At the r²SCAN level, zirconium titanium palladium silicide (Zr2TiPdSi4) [Pm] (biaxially strained by -2.4% in the (010) plane) shows a volume of 16.3 Å³/atom.
According to GGA-PBE, AuAg4 intermetallic [R-3m] has a theoretical band gap of 0.00 eV.
At the GGA-PBE level, tantalum titanium carbide (Ta2TiC3) [P-3m1] shows a volume of 10.9 Å³/atom.
According to GGA-PBE, GeBiSb3Se7 [P3m1] (remark: doubtful: it includes the strain energy of another functional's geometry) has an energy of formation of -0.30 eV/atom.